Computed values

According to HSE06 hybrid DFT, MnRb₂CsO₄ in I-4 (using the CsRb₂ReO₄ cell parameters) has a ⟨d_NN⟩ of 2.163 Å and a mean bond length between the Mn site and its 4 nearest neighbours of 1.688 Å.